{"formula": "Mn2Fe5Co", "sg": "P-6m2", "xc": "DFT-PBEsol", "elastic stiffness constant C13 [GPa]": 149.5, "elastic stiffness constant C33 [GPa]": 615.6, "elastic stiffness constant C44 [GPa]": 173.7, "ν_VRH": 0.241, "polycrystalline P-wave velocity [km/s]": 7.661, "polycrystalline shear wave velocity [km/s]": 4.474}
{"formula": "In4Ga3P6As", "sg": "R3m", "case": "Ge_Ga (site 1 of 3), 1 in 9", "xc": "OFR2", "remark": "doubtful: it includes the strain energy of another functional's geometry", "ΔE_sub [eV]": 1.32}
{"formula": "CsRbIn2O2(010) slab", "sg": "Cm", "case": "5.3 Å film", "xc": "DFT (r2SCAN)", "remark": "doubtful: the cells may differ in a second way, such as a distortion that only some of them made, so their differences needn't come from the stated change", "ionization potential (IP) [eV]": 2.90}
{"formula": "CdHg4ZnS6", "sg": "Cm", "case": "(010) surface, 18.4 Å film", "xc": "DFT (r2SCAN)", "calculated min. direct gap [eV]": 0.881}